| Compound | Theory | Remark | c_v (harmonic, 100 K) [J/g·K] | c_v (harmonic, 150 K) [J/g·K] | c_v (harmonic, 200 K) [J/g·K] | c_v (harmonic, 250 K) [J/g·K] | c_v (harmonic, 300 K) [J/g·K] | c_v (harmonic, 400 K) [J/g·K] |
|---|---|---|---|---|---|---|---|---|
| glassy germanium-antimony-selenium-sulfur (14 at.% Ge, 20 at.% Sb, 50 at.% Se and 16 at.% S) | r²SCAN+rVV10 | a learned potential made the glass | 0.214 | 0.256 | 0.278 | 0.290 | 0.297 | 0.304 |